Simulation summary

compound  space group  theory  density of electronic states g(E) within roughly 0.4 eV on either side of the Fermi level [states/eV per atom]
La2Pd2Bi  P4/mbm, No. 127  HSE06  0.502